Calculated properties

crystal	symmetry	system	functional	remark	surface formation energy [J m-2]
trigonal Na₃InCl₆(0001) surface	-	12.4 Å thick film	r²SCAN	-	0.1
rhombohedral KIrSe₂(11-20) surface	R-3m	11.6 Å thick film	r²SCAN	-	0.8
rhombohedral CuAl₃(11-20) surface	R-3m	5.6 Å thick film	LDA	doubtful: it includes the strain energy of another functional's geometry	1.3
orthorhombic KNOF₂(100) surface	Pnma	6.9 Å thick film	GGA-PBEsol	-	0.2
tetragonal LaAgCuGe₂(100) surface	I-4m2	4.3 Å thick film	r²SCAN+D3(BJ)-ATM+SOC	doubtful: it includes the strain energy of another functional's geometry	1.3
Fe3Ni2	Pmna	(100) surface, 8.0 Å film	LDA	doubtful: it includes the strain energy of another functional's geometry	2.7
monoclinic Sr₂Pt₂In(010) surface	C2/c	8.9 Å thick film	HSE	doubtful: it includes the strain energy of another functional's geometry	0.9
Ca2Fe2Ge2N	C2/m	(010) surface, 9.8 Å film	r²SCAN+rVV10	doubtful: it includes the strain energy of another functional's geometry	1.8